First-principles data

BEEF-vdW, on RPBE's structures run on (1 2 1) Fe4Ga surface (#87) finished: ΔE_COOH* (BEEF-vdW) = -1.02 eV, BEEF-vdW adsorption energy of COOH relative to that of HCOO = 0.69 eV, ΔE_HCOO* (BEEF-vdW) = -1.71 eV
BEEF-vdW, on RPBE's structures run on (0001) NiAg6Au17 surface (#189), slab: large finished: ΔE_COOH* (BEEF-vdW) = -0.36 eV, ΔE_HCOO* (BEEF-vdW) = -0.65 eV, BEEF-vdW adsorption energy of COOH relative to that of HCOO = 0.29 eV